Computed values

the reaction CH2CNH* → CH2CN* + H* on Cu(111) / RPBE//rev-vdW-DF2 (remark: the reactant is unbound in this method, so this means little) / Ea from the adsorbed reactant: 0.52 eV
YAl3N4 (Cm, No. 8), Ta at the Al position, an ordered alloy, on the 2a site with 4 N neighbours at a mean 1.95 Å / HSE06 hybrid DFT (remark: spin-orbit coupling matters here, and is left out; less sure for a partly filled d or f shell; the host's gap may be too narrow) / double donor level (+2/+1) above Ev: 2.90 eV / double donor level (+2/+1) below Ec: 0.84 eV / donor level (+1/0) above Ev: 3.35 eV / donor level (+1/0) below Ec: 0.39 eV
a shorted capacitor of tetragonal (P4mm) BaTiO3 (001) between VN(001) electrodes, 17 cation planes thick, ending in TiO2, rock-salt VN strained to fit the film, abrupt single-domain model / r²SCAN+rVV10 (remark: not checked against measurements) / out-of-plane lattice strain in the center of the film relative to bulk under the same in-plane strain: -0.2 % / bulk-averaged out-of-plane polar cation–anion offset Δz_bulk: 0.14 Å
hcp-Ru STGB (11-24)[1-100] with Mo solute, most stable site, one solute atom per 0.65 nm² / r2SCAN meta-GGA / distance from the Mo solute to the nearest Ru atom: 2.61 Å / QTAIM charge of the Mo solute: 0.85 e / Hirshfeld-projected local moment on the Mo impurity atom: 0.00 μB / V_Voronoi of the Mo solute: 15.0 Å^3
GaAl7N8 (Cm, No. 8), Ti in an interstitial position, an ordered alloy / G₀W₀@r²SCAN + r²SCAN relaxation energies (remark: a lower state may be missing; less sure for a partly filled d or f shell; an unsure finite-size correction; the host's gap may be too narrow; not converged with the cell's size; not checked against measurements) / transition level (+4/+3) above Ev: 1.23 eV
low quartz (SiO2), complex formed by Al at the Si position and F at the O position, charge +1, spin 1/2, about C1 symmetry, nucleus: O with 2 Si at 1.60 to 1.62 Å, 5.03 Å from the atom with the most spin / r²SCAN on HSE06 geometries (remark: HSE06, which gave the structure, may spread the hole too far) / ¹⁷O NQCC: -4.84 MHz / spin-up minus spin-down electron count in the atom's Voronoi cell: 0.025 electrons
rutile GeO2 (P42/mnm), N on O's site next to a vacancy of O, in its lowest form at each charge / DD-r²SCAN (remark: the supercell may bias an open shell's anisotropy; not checked against measurements) / lowest eigenvalue of the elastic dipole tensor in charge state +2, with the Fermi level at the VBM (positive for lattice expansion): -1.8 eV / middle of the three eigenvalues of the elastic dipole P, charge state q = +2, Fermi level pinned at the VBM, P > 0 for expansion: 12.4 eV / largest principal value of the elastic dipole tensor in charge state +2 with the Fermi level at the VBM (positive for lattice expansion): 15.4 eV
silicon-doped tetragonal-phase HfO2 (P42/nmc), doping level 6.25% of cation sites, clamped to the polar phase's (001) plane at -2% biaxial strain, in its own lowest orientation, one quasi-random Hf30Si2O64 cell / GGA-PBEsol (remark: not checked against measurements; the tetragonal cell is distorted, and is tetragonal only on average) / minimum pseudocubic lattice parameter: 4.888 Å / median of the three pseudocubic lattice parameters: 5.159 Å / longest pseudocubic lattice constant: 5.233 Å
pristine TiN (100) facet, Mo atom (in MoO2; bonded to 2 O, and to N of the surface) of the adsorbed product of the step MoO2Cl* → MoO2* + Cl* (earlier: MoO2Cl2 dissociates at its bond to Cl), coverage 0.86 per nm² / r²SCAN on r²SCAN+rVV10 geometries (remark: the product may have lower forms) / initial-state Bader charge of Mo (no core hole): 1.36 e / Bader charge of Mo with the core hole (hole charge included): 1.04 e / Bader electron gain ΔN of the adsorbate in response to core ionization (overestimates the transferred charge): 1.15
one N atom replacing one O atom in a-InGaZnO4 at a reduced density of 5.53 g/cm³, at an O site originally bonded to Zn at 1.82 Å, Ga at 1.90 Å, In at 2.21 Å, In at 2.49 Å, Fermi level at the conduction band minimum, against ½N2 and ½O2 / HSE06 hybrid DFT (remark: a learned potential made the glass; not checked against measurements, and a related check on crystals missed; one site in one model) / energy of formation for charge state +1: 6.47 eV / energy of formation for charge state -1: 3.49 eV
amorphous oxide with a metal composition of In:Ga:Zn = 4:2:3, In atom (bonded to 5 O; 3.96 Å from the defect) at an O vacancy (charge 0; the missing O was bonded to 1 In, 1 Ga and 1 Zn; nearest metals Ga at 1.6 Å, Zn at 1.7 Å, In at 2.3 Å, In at 3.0 Å and Zn at 3.1 Å) / LAK on r²SCAN geometries (remark: such values missed their lab check, which had only other elements; a learned potential made the glass) / QCC C_Q for In-115: -226 MHz
Ca-Si co-doped wurtzite AlN with 8.33% Ca and 8.33% Si on the cation sites, (0001) film at -2% biaxial strain, one quasi-random Al40Ca4Si4N48 cell, single domain / DFT-LDA (remark: not checked against measurements) / piezoelectric stress coefficient e33: 1.27 C/m² / piezoelectric stress coefficient e31: -0.67 C/m² / piezoelectric stress coefficient e15: -0.58 C/m² / effective piezoelectric stress coefficient e31,f of a clamped film: -1.08 C/m²
RhSn2 (I4/mcm, No. 140), r2SCAN structure / r²SCAN with spin–orbit coupling / ballistic-limit conductance per cross-sectional area, current crossing the (001) plane: 0.418 ×10¹⁵ S/m² / ballistic-limit conductance per cross-sectional area, current crossing the (100) plane: 0.522 ×10¹⁵ S/m² / ballistic-limit conductance per cross-sectional area, current crossing the (110) plane: 0.494 ×10¹⁵ S/m² / ballistic-limit conductance per cross-sectional area, current crossing the (101) plane: 0.459 ×10¹⁵ S/m² / ballistic-limit conductance per cross-sectional area, current crossing the (111) plane: 0.467 ×10¹⁵ S/m²
V_N near the interfaces of Si3N4 on polar-terminated Al0.25Ga0.75N, 5.8 Å into the Al0.25Ga0.75N from interface 2, the N face, (000-1), of Al0.25Ga0.75N against Si3N4, at a site bonded to 2 Al + 2 Ga / HSE06 hybrid DFT (remark: one site in one model) / net spin polarization N↑ − N↓ in charge state +3: 0.00 μB / minimum Ga–Ga distance across the vacancy (q = +3): 3.89 Å
anatase-type TiO2 with Sn occupying 1 of the Ti sites in 8 formula units, stress-free, space group P-42m, the ideal anatase cell's axes a ≤ b / GGA-PBEsol (remark: the same calculation in r2SCAN+rVV10 missed its lab check) / a-axis soft-mode frequency: 113 cm⁻¹ / soft-mode frequency (E ∥ b): 113 cm⁻¹ / soft-mode frequency along the c axis: 294 cm⁻¹ / fractional soft-mode contribution to ε_ion along a: 0.21 / soft-mode dielectric strength normalised to the sum over all polar phonons (E ∥ b): 0.21 / soft-mode dielectric strength normalised to the sum over all polar phonons (E ∥ c): 0.34
gaseous HfPh(NMe2)3 / PBE0-D3(BJ) / dipole moment of the molecule, μ: 1.69 D / HOMO energy, E_HOMO: -6.14 eV / calculated frontier orbital energy gap: 5.69 eV / zero-point vibrational energy: 876.2 kJ/mol / S° at T = 298 K: 645 J/(mol K) / ω of the strongest IR band (harmonic): 2969 cm⁻¹
corundum (Al2O3), La at the Al position, charge +2, spin 1, about C1 symmetry, nucleus: O with 4 Al at 1.86 to 1.99 Å, 2.57 Å from the atom with the most spin / DD-PBE0 on HSE06 geometries / isotropic hyperfine parameter a for ¹⁷O: -2.50 MHz / oxygen-17 anisotropic hyperfine constant b, defined by A∥ = a + 2b: -2.75 MHz / ¹⁷O NQCC: 2.11 MHz / spin-up minus spin-down electron count in the atom's Voronoi cell: 0.029 electrons
amorphous oxide with a metal composition of In:Ga:Zn = 1:1:2, O atom (bonded to 3 In and 1 Zn at 2.05 to 2.49 Å), defect-free, quenched sample 5 / r²SCAN with semicore states (remark: such values missed their lab check; a learned potential made the glass) / ¹⁷O quadrupolar coupling constant C_Q: 3.47 MHz
clean W(110), F atom (bonded to Si, and to W of the surface; F-Si 1.84 Å, F-surface W 2.12 Å; one of 2 alike) of intact adsorbed SiF4, coverage 0.88 per nm² / r²SCAN ΔSCF on r²SCAN+rVV10 geometries (remark: its lab check passed, but had no case like this; partly dissociated, with a bond stretched by over 18%; at best metastable, as a reacted form is lower) / F 1s binding energy (referenced to the Fermi level, calibrated to one measured line): 684.76 eV
O vacancy near the interface of SiO2 on the (0001) and (000-1) faces of 4H-SiC, 5.2 Å into the amorphous SiO2 from interface 1, the Si face, (0001), of 4H-SiC against SiO2, total charge 0, reaction: Si-Si + H2 → Si-H + H-Si / r²SCAN + harmonic transition-state theory (remark: one path at one site in one model; only H's modes are counted; no tunnelling; not checked against measurements) / KIE (kH/kD) of the forward reaction at 125 °C: 1.7 / KIE (kH/kD) of the forward reaction at 400 °C: 1.9 / reverse-rate isotope ratio, H over D, at T = 125 °C: 2.6 / reverse-rate isotope ratio, H over D, at T = 400 °C: 1.9
acid attack by aqueous H3O⁺ on the silicon nitride model cluster Si(NHSiH3)(OH)2-NHSiH3 with hydrolysis of its Si–N bond, 3 further explicit waters, etchant at 1 mol/L, associative path / ωB97M-V/C-PCM//B3LYP-D4 (remark: this method missed its lab check; in ωB97M-V/SMD it lies below a neighboring minimum, so is no barrier from that side) / Gibbs free energy of the second transition state (H transfer) relative to the separated reactants at 25 °C: 36.2 kJ/mol / G(TS3, H transfer) − G(isolated reactants) at 25 °C: 43.9 kJ/mol
pristine AlN (10-10) facet, Hf atom (bonded to 4 Cl, and to 2 N of the surface) of intact adsorbed HfCl4, coverage 1.08 per nm² / r²SCAN ΔSCF on r²SCAN+rVV10 geometries (remark: its lab check passed, but had no case like this; its calibration, in a metal, may not carry over; less sure, as electrons probably drifted into a level that the hole pulls down; less sure for a transition metal in a compound) / EB(Hf 4f7/2) (adsorbate-free surface E_vac = 0, calibrated to one experimental line): 22.35 eV
the aqueous cleavage of the Si-O bond of SiF2-O in the ring SiF2O(SiH2O) (a cluster model of strained SiO2) by acid hydrolysis with H3O⁺, 3 further explicit waters, etchant at 1 mol/L, associative path / PBE0-D3(BJ)/SMD//B3LYP-D4 (remark: this method missed its lab check; no saddle was found, so a constrained structure stands in for it; probably too high, as the hydronium must stay beside the bond) / ΔG_TS1 relative to the sum of the isolated reactants (Si–O bond making, T = 25 °C): 34.6 kJ/mol
gas-phase reaction MoCpEt(CO)3 + SiH4 → MoCpH(CO)3 + SiH3Et / CCSD(T)//PBE0-D3(BJ) (remark: not checked against measurements; oxidative addition wasn't searched) / one-step activation enthalpy at 298 K relative to the separated reactants: 275.9 kJ/mol